{"compound": "Sc₂AlGa₂N₅", "space_group": "R3m, no. 160", "method": "LAK", "calculated bandgap [eV]": 2.01}
{"compound": "In₆GeS", "space_group": "P-6m2, no. 187", "system": "external pressure of 1.5 GPa", "method": "DFT (LDA)", "atomic volume [Å³/atom]": 27.7}
{"compound": "MgCdGe₂P₄", "space_group": "I-4, no. 82", "system": "biaxial ε_∥ = -2.4%, (001) plane", "method": "DFT-PBEsol", "lattice strain perpendicular to the (001) planes [%]": 2.980}
{"compound": "Al₂PAs", "space_group": "Pmn2₁, no. 31", "system": "biaxial ε_∥ = +1.6%, (001) plane", "method": "DFT-PBEsol", "longest Al bond length in the first coordination shell [angstrom]": 2.478, "lattice strain perpendicular to the (001) planes [%]": -0.798}
{"compound": "ZrPtS₄", "space_group": "C2/m, no. 12", "system": "uniaxially strained by +0.8% along [001]", "method": "SCAN", "harmonic mean of the directional hole effective masses [m_0]": 0.817}
{"compound": "Ta3VO10", "space_group": "Pm", "system": "+1.5% biaxial strain in the (001) plane", "method": "DFT-r2SCAN", "remark": "doubtful", "electron effective mass m* [m_0]": 3.29}
{"compound": "Hf2Zr3O10", "space_group": "R-3m", "method": "LAK", "calculated smallest direct gap [eV]": 4.272}
{"compound": "LiCuCl₂", "space_group": "P4/mmm, no. 123", "method": "DFT (LDA)", "calculated bandgap [eV]": 1.35}
{"compound": "SnGe₂Si₃N₈", "space_group": "Pm, no. 6", "system": "uniaxially strained by -2% along [010]", "method": "DFT-PBE", "a [angstrom]": 7.884, "cell parameter along the b axis [angstrom]": 3.006, "cell parameter along the c axis [angstrom]": 8.011, "density [g/cm³]": 4.552, "average nearest-neighbor distance [angstrom]": 1.787, "shortest bond length from Sn to its first coordination sphere [angstrom]": 1.972}
{"compound": "Zr₂Br₃Cl₅", "space_group": "P1, no. 1", "system": "+2% (001) biaxial strain, out-of-plane dimension fixed", "method": "DFT-HSE06", "calculated bandgap [eV]": 4.28}
{"compound": "Li2CoNiO4", "space_group": "C2/m", "method": "MACE-MPA-0 (machine-learned potential)", "atomic volume [Å³/atom]": 8.8}
{"compound": "AlB3N4", "space_group": "P-4m2", "method": "DFT-r2SCAN", "atomic volume [Å³/atom]": 6.9}